Calculated properties

amorphous In-Ga-Zn-O (In:Ga:Zn = 1:4:1), O atom (bonded to 1 In, 2 Ga and 1 Zn; 3.21 Å from the defect) at interstitial H (charge -1; as H on metal; nearest metals Zn at 1.6 Å, Ga at 1.8 Å, Ga at 2.7 Å, Ga at 3.4 Å and Ga at 3.4 Å) by r2SCAN meta-GGA (remark: such values missed their lab check; a learned potential made the glass; usually not the lowest form at this charge) -> quadrupole coupling C_Q of ¹⁷O 2.91 MHz, field-gradient asymmetry η 0.54